crystal; case; method; remark; result
clean Mo(110) surface; "reaction MoCl5 → MoCl4* + Cl* at a full inhibitor layer of diethyl disulfide (bound by Et2S2 → 2 C2H5S*; 2.6 per nm²), supercell area of 1.54 nm²"; optB88-vdW//r2SCAN+rVV10; "not checked against measurements; the inhibitors move aside, over an unknown barrier"; reaction energy to the adsorbed products, relative to the separated reactants -4.37 eV
bare Ru(0001); "reaction [C2H3N3]* + Ru(tmm)(CO)3 → [C2H3N3]Ru(tmm)(CO)2* + CO (Ru(tmm)(CO)3 = tricarbonyl(trimethylenemethane)ruthenium) at a full inhibitor layer of 1,2,4-triazole (bound by triazole → C2H3N3*; 3.8 per nm²), 1.57 nm² cell"; optB88-vdW//r2SCAN+rVV10; "not checked against measurements; the separated products may be too high"; net reaction energy with reactants and products at infinite separation 0.63 eV